First-principles data

formula, space group, system, method, theoretical band gap [eV], experiment
scandium orthotantalate (ScTaO4), Cmc21, +2.4% uniaxial strain parallel to [100], RPBE, 3.55, -
rhombohedral lanthanum gallium oxide, R-3c, -, DFT-HSE06, 5.09, "LaGaO3 (orthorhombic perovskite, Pnma): band gap 4.4 eV"